Relaxed structures from a DFT study of PH3 adsorbed on Al-terminated NiAl(100)

They can include metastable forms and reference structures, such as a clean host or a free molecule. Learned potentials proposed many of the starting structures, and made any amorphous part.

A slab (Al48H3Ni36P), relaxed in rev-vdW-DF2 with the first 48 atoms held:
88
Lattice="10.3862 0 0 -3.9947 9.5872 0 0 0 25" pbc="T T F"
Al 1.997 0.4 6
Al 5.992 1.198 6
Al -0.399 1.997 6
Al 3.595 2.796 6
Al 7.59 3.595 6
Al 1.198 4.394 6
Al 5.193 5.193 6
Al -1.198 5.992 6
Al 2.796 6.791 6
Al 6.791 7.59 6
Al 0.399 8.389 6
Al 4.394 9.188 6
Ni 0 0 7.44
Ni 3.995 0.799 7.44
Ni 7.989 1.598 7.44
Ni 1.598 2.397 7.44
Ni 5.593 3.196 7.44
Ni -0.799 3.995 7.44
Ni 3.196 4.794 7.44
Ni 7.19 5.593 7.44
Ni 0.799 6.392 7.44
Ni 4.794 7.19 7.44
Ni -1.598 7.989 7.44
Ni 2.397 8.788 7.44
Al 1.997 0.4 8.881
Al 5.992 1.198 8.881
Al -0.399 1.997 8.881
Al 3.595 2.796 8.881
Al 7.59 3.595 8.881
Al 1.198 4.394 8.881
Al 5.193 5.193 8.881
Al -1.198 5.992 8.881
Al 2.796 6.791 8.881
Al 6.791 7.59 8.881
Al 0.399 8.389 8.881
Al 4.394 9.188 8.881
Ni 0 0 10.321
Ni 3.995 0.799 10.321
Ni 7.989 1.598 10.321
Ni 1.598 2.397 10.321
Ni 5.593 3.196 10.321
Ni -0.799 3.995 10.321
Ni 3.196 4.794 10.321
Ni 7.19 5.593 10.321
Ni 0.799 6.392 10.321
Ni 4.794 7.19 10.321
Ni -1.598 7.989 10.321
Ni 2.397 8.788 10.321
Al 1.998 0.399 11.766
Al 5.99 1.19 11.774
Al -0.399 1.997 11.757
Al 3.598 2.807 11.779
Al 7.586 3.598 11.767
Al 1.203 4.396 11.773
Al 5.201 5.188 11.785
Al -1.192 5.998 11.774
Al 2.8 6.788 11.758
Al 6.782 7.583 11.779
Al 0.39 8.395 11.782
Al 4.394 9.182 11.773
Ni -0.002 0.003 13.221
Ni 7.995 1.604 13.22
Ni 1.594 2.397 13.221
Ni -0.802 3.987 13.22
Ni 0.815 6.399 13.244
Ni 2.396 8.77 13.244
Ni 3.982 0.817 13.255
Ni 5.606 3.159 13.259
Ni 3.198 4.822 13.287
Ni 7.229 5.595 13.259
Ni 4.768 7.177 13.289
Ni -1.62 7.995 13.254
Al 1.98 0.411 14.621
Al 6.003 1.161 14.641
Al -0.397 1.996 14.613
Al 3.584 2.814 14.636
Al 7.607 3.584 14.624
Al 1.177 4.372 14.624
Al 5.238 5.163 14.618
Al -1.16 5.997 14.641
Al 2.773 6.806 14.622
Al 6.771 7.593 14.636
Al 0.374 8.406 14.646
Al 4.406 9.216 14.623
P 2.643 6.886 17.058
H 1.487 6.349 17.689
H 2.72 8.155 17.695
H 3.65 6.197 17.795

A slab (Al48H3Ni36P), relaxed in rev-vdW-DF2 with the first 48 atoms held:
88
Lattice="10.3862 0 0 -3.9947 9.5872 0 0 0 25" pbc="T T F"
Al 1.997 0.4 6
Al 5.992 1.198 6
Al -0.399 1.997 6
Al 3.595 2.796 6
Al 7.59 3.595 6
Al 1.198 4.394 6
Al 5.193 5.193 6
Al -1.198 5.992 6
Al 2.796 6.791 6
Al 6.791 7.59 6
Al 0.399 8.389 6
Al 4.394 9.188 6
Ni 0 0 7.44
Ni 3.995 0.799 7.44
Ni 7.989 1.598 7.44
Ni 1.598 2.397 7.44
Ni 5.593 3.196 7.44
Ni -0.799 3.995 7.44
Ni 3.196 4.794 7.44
Ni 7.19 5.593 7.44
Ni 0.799 6.392 7.44
Ni 4.794 7.19 7.44
Ni -1.598 7.989 7.44
Ni 2.397 8.788 7.44
Al 1.997 0.4 8.881
Al 5.992 1.198 8.881
Al -0.399 1.997 8.881
Al 3.595 2.796 8.881
Al 7.59 3.595 8.881
Al 1.198 4.394 8.881
Al 5.193 5.193 8.881
Al -1.198 5.992 8.881
Al 2.796 6.791 8.881
Al 6.791 7.59 8.881
Al 0.399 8.389 8.881
Al 4.394 9.188 8.881
Ni 0 0 10.321
Ni 3.995 0.799 10.321
Ni 7.989 1.598 10.321
Ni 1.598 2.397 10.321
Ni 5.593 3.196 10.321
Ni -0.799 3.995 10.321
Ni 3.196 4.794 10.321
Ni 7.19 5.593 10.321
Ni 0.799 6.392 10.321
Ni 4.794 7.19 10.321
Ni -1.598 7.989 10.321
Ni 2.397 8.788 10.321
Al 2.004 0.391 11.784
Al 6.003 1.204 11.777
Al -0.4 1.995 11.758
Al 3.591 2.79 11.776
Al 7.58 3.599 11.784
Al 1.197 4.392 11.773
Al 5.194 5.189 11.766
Al -1.203 5.986 11.776
Al 2.796 6.79 11.757
Al 6.792 7.603 11.778
Al 0.395 8.388 11.766
Al 4.398 9.192 11.773
Ni 1.583 2.388 13.25
Ni -0.802 3.98 13.245
Ni 3.192 4.797 13.22
Ni 0.803 6.389 13.221
Ni 4.789 7.182 13.219
Ni 2.391 8.78 13.218
Ni -0.003 0.033 13.288
Ni 4.028 0.795 13.256
Ni 8.019 1.607 13.281
Ni 5.566 3.193 13.259
Ni 7.174 5.62 13.255
Ni -1.589 7.962 13.259
Al 2.036 0.38 14.628
Al 6.021 1.197 14.638
Al -0.387 2.023 14.624
Al 3.563 2.796 14.64
Al 7.559 3.622 14.631
Al 1.212 4.414 14.641
Al 5.173 5.199 14.622
Al -1.187 5.96 14.641
Al 2.793 6.785 14.612
Al 6.78 7.614 14.638
Al 0.413 8.372 14.622
Al 4.371 9.153 14.613
P -0.337 2.156 17.06
H 0.922 2.026 17.708
H -0.82 3.341 17.679
H 9.31 1.187 17.8

A slab (Al48H3Ni36P), relaxed in rev-vdW-DF2 with the first 48 atoms held:
88
Lattice="10.3862 0 0 -3.9947 9.5872 0 0 0 25" pbc="T T F"
Al 1.997 0.4 6
Al 5.992 1.198 6
Al -0.399 1.997 6
Al 3.595 2.796 6
Al 7.59 3.595 6
Al 1.198 4.394 6
Al 5.193 5.193 6
Al -1.198 5.992 6
Al 2.796 6.791 6
Al 6.791 7.59 6
Al 0.399 8.389 6
Al 4.394 9.188 6
Ni 0 0 7.44
Ni 3.995 0.799 7.44
Ni 7.989 1.598 7.44
Ni 1.598 2.397 7.44
Ni 5.593 3.196 7.44
Ni -0.799 3.995 7.44
Ni 3.196 4.794 7.44
Ni 7.19 5.593 7.44
Ni 0.799 6.392 7.44
Ni 4.794 7.19 7.44
Ni -1.598 7.989 7.44
Ni 2.397 8.788 7.44
Al 1.997 0.4 8.881
Al 5.992 1.198 8.881
Al -0.399 1.997 8.881
Al 3.595 2.796 8.881
Al 7.59 3.595 8.881
Al 1.198 4.394 8.881
Al 5.193 5.193 8.881
Al -1.198 5.992 8.881
Al 2.796 6.791 8.881
Al 6.791 7.59 8.881
Al 0.399 8.389 8.881
Al 4.394 9.188 8.881
Ni 0 0 10.321
Ni 3.995 0.799 10.321
Ni 7.989 1.598 10.321
Ni 1.598 2.397 10.321
Ni 5.593 3.196 10.321
Ni -0.799 3.995 10.321
Ni 3.196 4.794 10.321
Ni 7.19 5.593 10.321
Ni 0.799 6.392 10.321
Ni 4.794 7.19 10.321
Ni -1.598 7.989 10.321
Ni 2.397 8.788 10.321
Al 1.994 0.401 11.768
Al 5.995 1.202 11.779
Al -0.404 1.999 11.781
Al 3.602 2.798 11.775
Al 7.59 3.595 11.772
Al 1.193 4.392 11.775
Al 5.195 5.191 11.781
Al -1.2 5.988 11.779
Al 2.8 6.788 11.768
Al 6.791 7.586 11.773
Al 0.399 8.389 11.768
Al 4.393 9.195 11.777
Ni 3.983 0.795 13.242
Ni 1.611 2.399 13.247
Ni 0.806 6.393 13.24
Ni -1.598 7.998 13.247
Ni 2.399 8.776 13.238
Ni 6.395 9.577 13.245
Ni 7.988 1.604 13.303
Ni 5.591 3.192 13.289
Ni -0.796 3.993 13.291
Ni 3.186 4.79 13.25
Ni 7.188 5.604 13.277
Ni 4.792 7.199 13.254
Al 1.997 0.399 14.627
Al 5.973 1.169 14.624
Al -0.372 1.98 14.625
Al 3.595 2.793 14.64
Al 7.587 3.609 14.59
Al 1.2 4.397 14.64
Al 5.172 5.205 14.628
Al -1.183 6.015 14.628
Al 2.792 6.791 14.626
Al 6.793 7.594 14.639
Al 0.402 8.387 14.623
Al 4.392 9.187 14.636
H 7.478 4.105 16.976
H 6.815 2.254 17.662
H 8.842 2.685 17.653
P 7.655 3.3 18.168
